Simulation summary

Calculations on Rh/Rh(111), single adatom at a B-type step with alternating Rh and Sb edge atoms with transition-state theory on r2SCAN+rVV10 with PBEsol's prefactor (remark: this method missed its lab check on barriers; the adatom is metastable, as it's lower once it enters or rearranges the surface; the slab's magnetism may be an artefact; the added element's arrangement is assumed) yield an edge-diffusion jump rate per path along the base of the step at 25 °C of 39 s⁻¹, an edge-diffusion jump rate per path along the base of the step at 100 °C of 5400 s⁻¹, an edge-diffusion jump rate per path along the base of the step at 250 °C of 1.5e+06 s⁻¹ and an edge-diffusion jump rate per path along the base of the step at 400 °C of 3.4e+07 s⁻¹.
Calculations on a lone Re adatom at an A-type step edge on the Re(0001) surface with transition-state theory on PBEsol with r2SCAN+rVV10's prefactor (remark: the same calculation in r2SCAN+rVV10 missed its lab check on barriers) yield an edge-diffusion jump rate per path along the base of the step at 25 °C of 2.3e-07 s⁻¹, an edge-diffusion jump rate per path along the base of the step at 100 °C of 0.0016 s⁻¹, an edge-diffusion jump rate per path along the base of the step at 250 °C of 36 s⁻¹ and an edge-diffusion jump rate per path along the base of the step at 400 °C of 9600 s⁻¹.